HSE06 ΔSCF on r²SCAN+rVV10 geometries gives a surface Si atom (bonded to 4 Si; 0.8 Å below the surface's top heavy atom; one of 9 alike) of H–Si(111) (one Si–H bond per top-layer atom) a Si 2p3/2 ionization potential (IP, relative to vacuum, aligned to one experimental line) of 104.06 eV and a Si 2p3/2 CLS relative to the substrate component of 0.00 eV.

r²SCAN ΔSCF on r²SCAN+rVV10 geometries gives a surface Si atom (bonded to 3 Co and 2 Si, and to Co of the adsorbate; level with the adsorbate-free surface's top heavy atom) beside reacted Co2(CO)8 (split into 2 × C4CoO4 (on Co and Si)) on pristine CoSi2(111) terminated by a complete Si–Co–Si triple layer (θ = 0.91 nm⁻²) (remark: its lab check passed, but had no case like this; other products may be lower) a Si 2p3/2 binding energy (referenced to the Fermi level, calibrated to one measured line) of 99.06 eV, a Si 2p3/2 CLS relative to the substrate component of -0.33 eV, a Si 2p3/2 XPS shift due to initial-state effects, measured from the substrate's own peak of -0.24 eV and a final-state component of the Si 2p3/2 CLS (referenced to the substrate line) of -0.09 eV.